Crystal  Symmetry  Functional  EA (HSE06, most stable surface) [eV]
Bi5TlB10O24(010) slab  Pc, #7  HSE06, with the vacuum from r2SCAN+rVV10  5.42
V2O5·3H2O(001) slab  C2, #5  HSE06, with the vacuum from r2SCAN+rVV10  6.36
AlCuF6(110) slab  C2/m, #12  HSE06, with the vacuum from r2SCAN+rVV10  8.69
NbLiO2F2(100) slab  P2_1/c, #14  HSE06, with the vacuum from r2SCAN+rVV10  4.11